DFT results

tetragonal La2Pd4AuP3 in P-4m2
functional: r2SCAN
plasma frequency ωp: 3.57 eV
rms Fermi velocity ⟨v_F²⟩^(1/2): 4.28 ×10⁵ m/s
electrical resistivity times electron MFP: 18.3 ×10⁻¹⁶ Ω m²
lowest Drude plasma frequency: 2.37 eV
largest intraband plasma frequency: 4.04 eV
ρλ along the most favorable axis: 15.1 ×10⁻¹⁶ Ω m²

LaMgIr2Ga2 in P-3m1
functional: r2SCAN
plasma frequency ωp: 4.74 eV
rms Fermi velocity ⟨v_F²⟩^(1/2): 7.10 ×10⁵ m/s
electrical resistivity times electron MFP: 16.3 ×10⁻¹⁶ Ω m²
lowest Drude plasma frequency: 2.77 eV
largest intraband plasma frequency: 5.47 eV
ρλ along the most favorable axis: 12.4 ×10⁻¹⁶ Ω m²

monoclinic SrCaY2Te4 in P2/m
functional: r2SCAN+rVV10
plasma frequency ωp: 3.86 eV
rms Fermi velocity ⟨v_F²⟩^(1/2): 6.52 ×10⁵ m/s
electrical resistivity times electron MFP: 22.4 ×10⁻¹⁶ Ω m²
lowest Drude plasma frequency: 3.16 eV
largest intraband plasma frequency: 4.22 eV
ρλ along the most favorable axis: 19.1 ×10⁻¹⁶ Ω m²

monoclinic LaCo2Sn2 in C2/m
functional: r2SCAN
plasma frequency ωp: 1.96 eV
rms Fermi velocity ⟨v_F²⟩^(1/2): 2.46 ×10⁵ m/s
electrical resistivity times electron MFP: 34.4 ×10⁻¹⁶ Ω m²
lowest Drude plasma frequency: 1.41 eV
largest intraband plasma frequency: 2.56 eV
ρλ along the most favorable axis: 21.9 ×10⁻¹⁶ Ω m²

rhombohedral NiFe2(PO4)3 in R-3c
functional: r2SCAN+U
plasma frequency ωp: 1.05 eV
rms Fermi velocity ⟨v_F²⟩^(1/2): 1.06 ×10⁵ m/s
electrical resistivity times electron MFP: 50.8 ×10⁻¹⁶ Ω m²
lowest Drude plasma frequency: 0.91 eV
largest intraband plasma frequency: 1.12 eV
ρλ along the most favorable axis: 46.3 ×10⁻¹⁶ Ω m²

monoclinic KSrRhO3 in C2/m
functional: r2SCAN
plasma frequency ωp: 1.94 eV
rms Fermi velocity ⟨v_F²⟩^(1/2): 2.92 ×10⁵ m/s
electrical resistivity times electron MFP: 47.0 ×10⁻¹⁶ Ω m²
lowest Drude plasma frequency: 0.05 eV
largest intraband plasma frequency: 3.36 eV
ρλ along the most favorable axis: 15.9 ×10⁻¹⁶ Ω m²

monoclinic Zr6CS3 in P21/c
functional: r2SCAN
plasma frequency ωp: 2.49 eV
rms Fermi velocity ⟨v_F²⟩^(1/2): 2.76 ×10⁵ m/s
electrical resistivity times electron MFP: 24.2 ×10⁻¹⁶ Ω m²
lowest Drude plasma frequency: 2.08 eV
largest intraband plasma frequency: 3.01 eV
ρλ along the most favorable axis: 17.1 ×10⁻¹⁶ Ω m²

cubic ZrNi4Sn in F-43m
functional: r2SCAN
plasma frequency ωp: 2.77 eV
rms Fermi velocity ⟨v_F²⟩^(1/2): 2.15 ×10⁵ m/s
electrical resistivity times electron MFP: 15.4 ×10⁻¹⁶ Ω m²
current spin polarization: -7 %

orthorhombic Zr2Pt5Si3 in Cmc21
functional: r2SCAN
plasma frequency ωp: 2.78 eV
rms Fermi velocity ⟨v_F²⟩^(1/2): 3.58 ×10⁵ m/s
electrical resistivity times electron MFP: 24.2 ×10⁻¹⁶ Ω m²
lowest Drude plasma frequency: 1.95 eV
largest intraband plasma frequency: 3.75 eV
ρλ along the most favorable axis: 14.1 ×10⁻¹⁶ Ω m²

CuHg3S4 in Pmn21
functional: r2SCAN
plasma frequency ωp: 2.08 eV
rms Fermi velocity ⟨v_F²⟩^(1/2): 2.97 ×10⁵ m/s
electrical resistivity times electron MFP: 35.8 ×10⁻¹⁶ Ω m²
lowest Drude plasma frequency: 1.92 eV
largest intraband plasma frequency: 2.35 eV
ρλ along the most favorable axis: 28.9 ×10⁻¹⁶ Ω m²

monoclinic Hf2S3 in Cc
functional: r2SCAN
plasma frequency ωp: 3.16 eV
rms Fermi velocity ⟨v_F²⟩^(1/2): 4.31 ×10⁵ m/s
electrical resistivity times electron MFP: 21.7 ×10⁻¹⁶ Ω m²
lowest Drude plasma frequency: 1.20 eV
largest intraband plasma frequency: 3.83 eV
ρλ along the most favorable axis: 15.3 ×10⁻¹⁶ Ω m²

cubic In7Bi in Fm-3m
functional: r2SCAN
plasma frequency ωp: 6.90 eV
rms Fermi velocity ⟨v_F²⟩^(1/2): 10.1 ×10⁵ m/s
electrical resistivity times electron MFP: 11.4 ×10⁻¹⁶ Ω m²

rhombohedral Sr2Ni16Al in R3m
functional: r2SCAN
plasma frequency ωp: 2.81 eV
rms Fermi velocity ⟨v_F²⟩^(1/2): 1.98 ×10⁵ m/s
electrical resistivity times electron MFP: 18.2 ×10⁻¹⁶ Ω m²
lowest Drude plasma frequency: 2.59 eV
largest intraband plasma frequency: 2.91 eV
ρλ along the most favorable axis: 16.6 ×10⁻¹⁶ Ω m²

rhombohedral Ti5Al2C2N in R-3m
functional: r2SCAN
plasma frequency ωp: 2.96 eV
rms Fermi velocity ⟨v_F²⟩^(1/2): 3.28 ×10⁵ m/s
electrical resistivity times electron MFP: 20.5 ×10⁻¹⁶ Ω m²
lowest Drude plasma frequency: 1.92 eV
largest intraband plasma frequency: 3.36 eV
ρλ along the most favorable axis: 16.1 ×10⁻¹⁶ Ω m²

monoclinic Sr3RhGa3 in C2/m
functional: r2SCAN
plasma frequency ωp: 2.33 eV
rms Fermi velocity ⟨v_F²⟩^(1/2): 2.76 ×10⁵ m/s
electrical resistivity times electron MFP: 26.8 ×10⁻¹⁶ Ω m²
lowest Drude plasma frequency: 1.43 eV
largest intraband plasma frequency: 3.04 eV
ρλ along the most favorable axis: 16.4 ×10⁻¹⁶ Ω m²

tetragonal V4Pt5Au in P4/mmm
functional: r2SCAN
plasma frequency ωp: 4.21 eV
rms Fermi velocity ⟨v_F²⟩^(1/2): 3.99 ×10⁵ m/s
electrical resistivity times electron MFP: 12.0 ×10⁻¹⁶ Ω m²
lowest Drude plasma frequency: 2.83 eV
largest intraband plasma frequency: 4.76 eV
ρλ along the most favorable axis: 9.47 ×10⁻¹⁶ Ω m²